{"compound": "BaPbF2Br2", "space_group": "P4mm, #99", "method": "MS1", "cell volume per atom [Å3/atom]": 24.3}
{"compound": "BaMgGa", "space_group": "P4/nmm", "method": "MACE-MPA-0 (machine-learned potential)", "isotropic shear modulus μ (Hill approximation) [GPa]": 13.73, "Young's modulus E in the Hill approximation [GPa]": 34.61, "stiffness matrix element C11 [GPa]": 44.18, "stiffness matrix element C12 [GPa]": 13.64, "stiffness matrix element C13 [GPa]": 17.88, "stiffness matrix element C33 [GPa]": 31.45}
{"compound": "K2BiF6", "space_group": "P-3m1, #164", "method": "SevenNet-0 (machine-learned potential)", "isotropic shear modulus μ (Hill approximation) [GPa]": 9.37, "Young's modulus E in the Hill approximation [GPa]": 24.34, "stiffness matrix element C11 [GPa]": 37.85, "stiffness matrix element C12 [GPa]": 12.81, "stiffness matrix element C13 [GPa]": 13.20, "stiffness matrix element C33 [GPa]": 28.84}
{"compound": "Ta3Mo5", "space_group": "Amm2, #38", "method": "DFT (PBEsol)", "E_form [eV per atom]": -0.13}
{"compound": "Mo2RuRh3Si2", "space_group": "I4mm", "method": "DFT (PBEsol)", "cell volume per atom [Å3/atom]": 13.3}
{"compound": "trigonal BaSi2", "system": "at 2 gigapascals", "method": "DFT (LDA)", "remark": "doubtful", "Fermi-surface average of vF [10⁵ m/s]": 5.860}
{"compound": "Mg3Sr3As4P2", "space_group": "P-62m, #189", "method": "DFT (PBEsol)", "remark": "without LO-TO splitting", "highest optical phonon frequency at Γ [cm-1]": 395}
{"compound": "Au2AgZn", "space_group": "P4/mmm, #123", "system": "at 4 gigapascals", "method": "hybrid DFT (HSE06)", "remark": "without LO-TO splitting", "highest optical phonon frequency at Γ [cm-1]": 179}